DFT results

HSE06 run on plutonium trichloride, 2D form (remark: doubtful) finished: electron affinity = 3.93 eV
optB86b-vdW run on Sr₂Cr₂O₅ (Pmmm, No. 47), nonmagnetic calculation finished: theoretical VBM–CBM gap = 0.00 eV
LDA run on CsHgCl₃ (Pm-3m, No. 221), same cell size and shape as CsPbCl₃ (remark: doubtful: a control may not isolate what it is meant to, or may not be quite as described) finished: elastic stiffness c44 = 8.49 GPa
AM05 run on Au₃Ge (P6₃/mmc, No. 194) (remark: doubtful: it includes the strain energy of another functional's geometry) finished: ΔEf = 0.08 eV per atom
LDA run on ScRhSnAl₄ (P4/mmm, No. 123) finished: atomic volume = 17.2 Å3/atom
HSE06 run on AuSnBi (I4mm, No. 107) (remark: doubtful: it includes the strain energy of another functional's geometry) finished: ΔEf = 0.07 eV per atom
DD-RSH-CAM run on LiYO₂ (P4/nmm, No. 129), same cell size and shape as LiBiO₂ finished: theoretical minimum direct band gap = 4.711 eV, median photon energy of the optical transitions = 11.51 eV
HSE06+D3 run on TiZr₃SSe₇ (P3m1, No. 156) finished: unit-cell edge length a = 3.706 Å, c lattice constant = 24.89 Å, crystal density = 5.082 g/cm^3, average nearest-neighbor distance = 2.628 Å, min. Ti–1NN distance = 2.579 Å, d_max from Ti to its first coordination shell = 2.580 Å